Calculated properties

* gaseous InHCl, name: chlorohydridoindium: binary-encounter-Bethe (BEB) theory on G0W0 levels//ωB97X-D3(BJ) (remark: not checked against measurements) k$_{ion}$ (Maxwellian electrons, k$_{BT}$ = 2 eV) 3.7e-16 m³/s, k$_{ion}$ (Maxwellian electrons, k$_{BT}$ = 3 eV) 2.6e-15 m³/s, k$_{ion}$ (Maxwellian electrons, k$_{BT}$ = 5 eV) 1.5e-14 m³/s, k$_{ion}$ (Maxwellian electrons, k$_{BT}$ = 10 eV) 6.9e-14 m³/s
* a-InGaZnO$_4$ at a low density of 5.53 g/cm³, Zn atom (bonded to 5 O; 3.35 Å from the defect) at an O vacancy with one H 2.2 Å away (charge -1; as H on metal; the missing O was bonded to 2 In and 1 Ga; the metals nearest to the vacant site are In at 1.4 Å, In at 1.9 Å, Ga at 2.9 Å, Zn at 3.0 Å and Ga at 3.1 Å): LAK on r2SCAN geometries (remark: such values missed their lab check; a learned potential made the glass; it may ionize in a larger cell; metals trap two of the electrons, and in HSE06 such forms are almost never as stable as charge +1) ⁶⁷Zn NMR quadrupolar coupling parameter C_Q -15.2 MHz
* amorphous Ga-Zn mixed oxide with a molar Ga-to-Zn ratio of 5:1, O atom (bonded to 2 Ga and 1 Zn; 2.76 Å from the defect) at an O vacancy (charge +2; the missing O was bonded to 3 Ga and 1 Zn; nearest metals Zn at 2.3 Å, Ga at 2.4 Å, Ga at 2.5 Å, Ga at 2.6 Å and Ga at 3.2 Å): r2SCAN (remark: such values missed their lab check; a learned potential made the glass; includes a lasting rearrangement of the glass) nuclear quadrupole coupling constant C_Q of ¹⁷O 5.86 MHz, η$_Q$ 0.16
* FSG (SiOF) with 7 at.% F (modeled as Si$_{36}$F$_8$O$_{68}$), reaction Si-F + H2S → Si-SH + HF of one molecule with one Si-F bond, for one representative 1.58 Å bond, attacked Si with Si–F 1.58 Å and Si–O 1.60, 1.60 and 1.62 Å, leaving F bonded to 1 Si: r2SCAN+rVV10 (remark: barely checked against measurements; the glass is a bond-switching model; probably about 0.2 eV too low, to judge by coupled cluster on molecules) transition-state energy relative to the gas-phase molecule and pristine glass 1.71 eV, activation barrier ΔE‡ referenced to the molecule's most stable precursor state at the bond 2.20 eV
* ligand-exchange intermediate for Sc(CH$_3$)$_2$Cl(g) + Al(CH$_3$)$_3$(g) → Sc(CH$_3$)$_3$(g) + Al(CH$_3$)$_2$Cl(g), singlet spin state, old bonds retained alongside the new: ωB97X-D3(BJ) entropy change from the isolated reactants at 298 K and 1 bar -186.5 J/(mol K), total Hirshfeld charge of the reactant 1 fragment -0.02 e
* an As vacancy near the interface of Al2O3 on Ga-terminated GaAs(001), 1.7 Å into the GaAs from interface 1, the upper cation-terminated (001) face of GaAs against Al2O3: r2SCAN (remark: one site in one model; shallow levels aren't counted; includes a wider rearrangement of the stack) stable charge state q at E$_F$ = E$_V$ (GaAs) 1 e, equilibrium charge state with E$_F$ at the conduction band edge of GaAs -1 e
* reaction Ni(iPr-amd)2* + H* → Ni(iPr-amd)* + HiPr-amd* on Ni/Si-terminated NiSi(010) (axes b < a < c), HiPr-amd: N,N'-diisopropylacetamidine, iPr-amd: N,N'-diisopropylacetamidinate: r2SCAN+rVV10//rev-vdW-DF2 (remark: this method puts whole depositions too far uphill; the surface itself rearranges) energy change of the surface reaction, each species adsorbed on its own -2.53 eV
* amorphous In-Zn mixed oxide with a molar In-to-Zn ratio of 1:3, O atom (bonded to 1 In and 3 Zn; 2.76 Å from the defect) at an O vacancy holding two H (charge +2; as one H on metal and a hydroxyl; the missing O was bonded to 3 In and 1 Zn; nearest metals Zn at 1.7 Å, In at 2.0 Å, In at 2.6 Å, In at 3.0 Å and In at 3.6 Å): r2SCAN (remark: such values missed their lab check; a learned potential made the glass) nuclear quadrupole coupling constant C_Q of ¹⁷O 3.08 MHz, η$_Q$ 0.57
* reactant complex of the gas-phase ligand exchange Ni(EtCp)2 + AlCl3 → Ni(EtCp)Cl + Al(EtCp)Cl2, triplet state: ωB97X-D3(BJ) separation of the aluminum and carbon atoms between which the reaction forms a bond 2.17 Å, MBO of the Al–C bond that forms in the reaction 0.58
* isolated Au adatom on Ti(0001) under 3% biaxial tensile strain: transition-state theory on PBEsol (remark: not checked against measurements; only a scale, as the barrier is under 3 kT) k$_{hop}$ per path along the easiest direction (T = 250 °C) 1.1e+11 s⁻¹, k$_{hop}$ per path along the easiest direction (T = 400 °C) 2e+11 s⁻¹
* Ni$_2$Al$_3$ [P$\bar{3}$m1], F at a vacancy of Ni near Ni on Al's site, one Al(2d) atom replaced: PBEsol (remark: not checked against measurements) formation energy relative to that of off-center F on Al's site, at the 2d Al site -0.52 eV
* gas-phase dissociation CrCp(CO)2(NO)⁻ → CrCp(CO)2⁻ + NO: ωB97M-V//ωB97X-D3(BJ) (remark: not checked against measurements; the double hybrid and the other functionals disagree; spin-contaminated; a ground state's spin is unsure) E$_{diss}$ at 0 K 1.95 eV
* amorphous In-Zn oxide (In:Zn = 1:1), O atom (neighbours Zn at 1.96 Å (which has 4 O), Zn at 1.98 Å (4 O), In at 2.09 Å (5 O), In at 2.28 Å (6 O)), defect-free, quenched sample 7, 1 eV broadening, energy scale calibrated to ZnO's measured peak: r2SCAN with half a core hole (remark: such values missed their lab check; a learned potential made the glass) photon energy at which the O K-edge absorption cross section first reaches 0.25 Mb 531.64 eV, center of gravity of the O K-edge absorption from 528 to 548 eV 538.66 eV, photon energy of the 1st of 2 absorption maxima at the oxygen K edge 534.0 eV, O K-edge NEXAFS peak energy (2nd peak out of 2) 538.2 eV
* Zn_Si near the a-SiO$_2$/a-InGaZnO$_4$ interface, 0.8 Å into the amorphous SiO2 from interface 2, at a site bonded to 4 O, Fermi level at the VBM of amorphous InGaZnO4, against hcp Zn and Si: HSE06 (remark: one site in one model; includes a wider rearrangement of the stack; not converged with the cell's size; a hybrid's energy for a metal is a doubtful reference; not checked against measurements) formation energy (q = 0) 7.11 eV, formation energy (q = -1) 8.95 eV, formation energy (q = -2) 10.60 eV
* amorphous In-Zn mixed oxide with a molar In-to-Zn ratio of 5:1, In atom (bonded to 5 O at 2.04 to 2.18 Å), no defects, quench #5: LAK on r2SCAN geometries (remark: such values missed their lab check, which had only other elements; a learned potential made the glass) indium-115 quadrupolar coupling C_Q 164 MHz
* vitreous GeSe, reaction Ge-Se + HCl → Ge-Cl + H-Se of one molecule with one Ge-Se bond, at one 2.48 Å bond picked for a low product, with the attacked Ge bonded to 2 Se and 2 Ge, and the leaving Se to 2 Ge at an angle of 86° to the bond: PBE0-D3(BJ) on r2SCAN+rVV10 geometries (remark: a learned potential made the glass) calculated Γ-point band gap of the cell before the molecule is introduced 1.92 eV